At the r²SCAN+rVV10 level, an unsupported 6-cation-layer (001) slab cleaved from ferroelectric o-ZrO2 (Pca21) (polar axis ∥ c, 1×2 cell (53 Å²), OH⁻ adsorption on the (+) face and H⁺ adsorption on the (−) face, 2 each per cell) (remark: not checked against measurements) shows a spacing between cation layers 1 and 2 (counted from the polarization's positive face) of 2.430 Å, a spacing between cation layers 2 and 3 (counted from the polarization's positive face) of 2.535 Å, a spacing between cation layers 3 and 4 (counted from the polarization's positive face) of 2.527 Å, a spacing between cation layers 4 and 5 (counted from the polarization's positive face) of 2.558 Å and a spacing between cation layers 5 and 6 (counted from the polarization's positive face) of 2.570 Å.
According to r²SCAN+rVV10, a freestanding (111)-oriented monoclinic HfO2 (P21/c) thin film with a thickness of 5 cation layers (O → 2 Cl substitution, 1 per 49 Å² on each side) (remark: not checked against measurements) has a spacing between cation layers 1 and 2 (counted from the surface, mean of both faces) of 2.814 Å and a spacing between cation layers 2 and 3 (counted from the surface, mean of both faces) of 2.808 Å.
According to r²SCAN+rVV10, an unsupported (110) slab of rutile GeO2 (space group P42/mnm) containing 6 cation layers (without adsorbed species) (remark: not checked against measurements) has a spacing between cation layers 1 and 2 (counted from the surface, mean of both faces) of 3.139 Å, a spacing between cation layers 2 and 3 (counted from the surface, mean of both faces) of 3.124 Å and a spacing between cation layers 3 and 4 (counted from the surface, mean of both faces) of 3.109 Å.
According to r²SCAN+rVV10, a free-standing β-Ga2O3 (100) slab (C2/m phase) with 6 cation layers (indexed on a 12.2 × 3.0 × 5.8 Å cell, 2×1 cell, with 1 × (3 O replaced by 2 N) on each face per 35 Å² cell) (remark: not checked against measurements) has a spacing between cation layers 1 and 2 (counted from the surface, mean of both faces) of 2.936 Å, a spacing between cation layers 2 and 3 (counted from the surface, mean of both faces) of 2.973 Å and a spacing between cation layers 3 and 4 (counted from the surface, mean of both faces) of 2.969 Å.
According to r²SCAN+rVV10, an unsupported (100) thin film of I41/amd anatase TiO2 with a thickness of 8 metal-atom layers (uncapped, biaxial strain: -2%) (remark: not checked against measurements) has a spacing between cation layers 1 and 2 (counted from the surface, mean of both faces) of 1.677 Å, a spacing between cation layers 2 and 3 (counted from the surface, mean of both faces) of 2.100 Å, a spacing between cation layers 3 and 4 (counted from the surface, mean of both faces) of 1.794 Å and a spacing between cation layers 4 and 5 (counted from the surface, mean of both faces) of 2.029 Å.
According to r²SCAN+rVV10, a freestanding Hf0.5Zr0.5O2 membrane with (101) faces and 5 cation layers, derived from the tetragonal P42/nmc polymorph (indexed with a = 3.6 Å, b = 3.6 Å, c = 5.2 Å, alternating Hf/Zr planes, +3% in-plane biaxial strain, unpassivated) (remark: not checked against measurements; it may have no barrier to the lower form; only metastable) has a spacing between cation layers 1 and 2 (counted from the polarization's positive face) of 2.820 Å, a spacing between cation layers 2 and 3 (counted from the polarization's positive face) of 2.859 Å, a spacing between cation layers 3 and 4 (counted from the polarization's positive face) of 2.864 Å and a spacing between cation layers 4 and 5 (counted from the polarization's positive face) of 2.826 Å.
At the r²SCAN+rVV10 level, a freestanding (01-12)-oriented α-Al2O3 (corundum structure, R-3c) film 8 cation layers thick (H2O adsorbed on both surfaces at 2 per 24 Å² each, indexed to lattice parameters 4.8, 4.8 and 13.0 Å) (remark: not checked against measurements) shows a spacing between cation layers 1 and 2 (counted from the surface, mean of both faces) of 1.469 Å, a spacing between cation layers 2 and 3 (counted from the surface, mean of both faces) of 2.047 Å, a spacing between cation layers 3 and 4 (counted from the surface, mean of both faces) of 1.419 Å and a spacing between cation layers 4 and 5 (counted from the surface, mean of both faces) of 2.056 Å.
According to r²SCAN+rVV10, the 2-cation-layer free-standing (0001) slab of hexagonal wurtzite AlN (P63mc) (2×2 slab, F⁻ on the positive side and H⁺ on the negative side, each at a coverage of 3 per 33 Å²) (remark: not checked against measurements) has a spacing between cation layers 1 and 2 (counted from the polarization's positive face) of 2.488 Å.
At the r²SCAN+rVV10 level, an unsupported (001) slab of rutile SnO2 (space group P42/mnm) containing 10 cation layers (without adsorbed species) (remark: not checked against measurements) shows a spacing between cation layers 1 and 2 (counted from the surface, mean of both faces) of 1.267 Å, a spacing between cation layers 2 and 3 (counted from the surface, mean of both faces) of 1.812 Å, a spacing between cation layers 3 and 4 (counted from the surface, mean of both faces) of 1.479 Å, a spacing between cation layers 4 and 5 (counted from the surface, mean of both faces) of 1.687 Å and a spacing between cation layers 5 and 6 (counted from the surface, mean of both faces) of 1.527 Å.
At the r²SCAN+rVV10 level, a free-standing (01-11) film of 6 cation layers cut from hexagonal (P-3m1) La2O3 (indexed on a 3.9 × 3.9 × 6.1 Å cell, 2×1 cell, with 1 × (O replaced by 2 F) on each face per 55 Å² cell) (remark: not checked against measurements) shows a spacing between cation layers 1 and 2 (counted from the surface, mean of both faces) of 2.945 Å, a spacing between cation layers 2 and 3 (counted from the surface, mean of both faces) of 3.018 Å and a spacing between cation layers 3 and 4 (counted from the surface, mean of both faces) of 2.953 Å.